DFT results

Formula; Space group; System; Method; Remark; Result
CsHf2LaO6; P4/mmm, no. 123; -; PBE; -; lowest zone-centre optic mode frequency (negative when imaginary) -72.57 cm^-1
Ni2O7Sn2; Fd-3m, no. 227; -; PBE+U; -; cell parameter a 9.825 Å
InGaAl2As2Sb2; Pm; -1.2% biaxial strain in the (001) plane; r2SCAN; -; "cell parameter a 7.288 Å; unit cell dimension b 4.207 Å; lattice parameter c 7.438 Å; volumetric mass density 4.863 g/cm3; average distance from each atom to its closest neighbor 2.546 Å; shortest Al–neighbor distance in the first coordination shell 2.495 Å"
K2GeF6; P-3m1; +0.75% uniaxial strain along [0001]; LDA; -; CBM effective mass 0.66 m0
FeO3Sb; R3m, no. 160; -; MACE-MPA-0 (machine-learned potential); not the ground state; "elastic tensor component C11 165.4 GPa; elastic tensor component C12 87.32 GPa; elastic tensor component C13 26.90 GPa; elastic tensor component C33 114.7 GPa; elastic tensor component C44 -1.79 GPa"
MoReS3Se; P3m1; +3% biaxial strain in the (0001) plane; r2SCAN; -; electronic DOS in a window of about ±0.2 eV centered on the Fermi energy 0.576 states/eV per atom
PtSSe; P3m1, no. 156; P3m1 site ordering, fraction of unlike pairs = 25%; PBE+D3(BJ); -; average volume per atom 20 Å3/atom
CNTi2; Cmmm, no. 65; -; PBEsol; -; electronic DOS in a window of about ±0.4 eV centered on the Fermi energy 0.311 states/eV per atom